According to r2SCAN+rVV10, a surface Al atom (bonded to 6 Ni and 4 Al, and to Cl of the adsorbate; level with the adsorbate-free surface's top heavy atom; one of 3 alike) beside reacted PCl3 (split into P (on Al and Ni) and 3 × Cl (on Al and Ni)) on clean NiAl(110) (adsorbed at a surface density of 1.08 × 10¹⁴ per cm²) (remark: other products may be lower) has a shortest Al–Ni bond length of 2.43 angstrom, a largest bond length d(Al–Ni) of 2.58 angstrom, a smallest bonded Al–Al distance of 2.81 angstrom, a max. Al-Al bond distance of 2.96 angstrom and a length of the Al-Cl bond to the adsorbed species of 2.46 angstrom.